Simulation summary

In the lab, TlBr (Pm-3m) shows a formation enthalpy of -41.27 kcal/mol, or -0.8948 eV/atom (298 K). According to HSE06+D3, CsCl-type TlBr in Pm$\bar{3}$m, No. 221 has an energy of formation of -0.9 eV/atom.
At the r2SCAN+D3 level, In$_{4}$(P$_{2}$S$_{6}$)$_{3}$ in P2$_{1}$/c, No. 14 shows an energy of formation of -0.5 eV/atom.
Experimentally, HgSe (F-43m) has a formation enthalpy of -60 kJ/mol, or -0.311 eV/atom (α, 298.15 K, third-law evaluation, gas flow vapour pressure). According to RPBE, zinc-blende HgSe in F$\bar{4}$3m, No. 216 has an energy of formation of -0.1 eV/atom.
According to HSEsol, cubic pyrochlore Cd$_{2}$Re$_{2}$O$_{7}$ has an energy of formation of -1.4 eV/atom.